Simulation summary

anatase (titanium dioxide), Mn_Ti, charge +1, spin 2, about Cs symmetry, nucleus: Mn with 6 O at 1.84 to 1.94 Å, part of the defect and with the most spin by r2SCAN on HSE06 geometries (remark: transition-metal guests' couplings missed their lab check; a lower, rearranged state exists; a state with opposed spins is lower; the ground state is unsure; the orbital term is left out, and may be large) -> isotropic part of the manganese-55 hyperfine interaction -90.3 MHz, uniaxial hyperfine parameter b of manganese-55 (defined by A∥ = a + 2b) 1.68 MHz
wurtzite gallium nitride, Ca_Ga-Mn_Ga, charge +1, spin 1, about Cs symmetry, nucleus: Mn with 4 N at 1.73 to 1.83 Å, part of the defect and with the most spin by DD-PBE0 on HSE06 geometries (remark: transition-metal guests' couplings missed their lab check; the orbital term is left out, and may be large) -> isotropic part of the manganese-55 hyperfine interaction -76.4 MHz, uniaxial hyperfine parameter b of manganese-55 (defined by A∥ = a + 2b) 15.2 MHz